When an O atom (bonded to 2 In and 2 Zn; 3.36 Å from the defect) at interstitial H (charge -1; as H on metal; nearest metals Zn at 1.8 Å, In at 1.8 Å, Ga at 2.3 Å, Zn at 2.6 Å and In at 3.5 Å) in In-Ga-Zn oxide (amorphous, 3:1:2 metal atomic ratio) is calculated with r²SCAN (remark: not checked against measurements; a learned potential made the glass; usually not the lowest form at this charge; without the cell's charged background, about 0.2 eV higher per unit of positive charge; with the core hole its sign may differ), the initial-state O 1s core-level binding energy shift relative to the O average in the defect-free film is 0.10 eV and the initial-state chemical shift of the O 1s XPS binding energy from the same atom's defect-free value is 0.00 eV.
We ran RPBE ΔSCF on r2SCAN+rVV10 geometries on an O atom (bonded to C; O-C 1.14 Å) of intact adsorbed W(CO)6 on clean (001) face of TiSi₂ in the C54 structure (coverage 0.64 per nm²) (remark: its lab check passed, but had no case like this; the thin slab distorts; the surface is metastable, as it has a lower form; at best metastable, as a reacted form is lower; a charge-transfer final state, so the main line may lie higher) and found that its oxygen 1s electron binding energy below the Fermi level after calibration against a single experimental peak is 533.03 eV.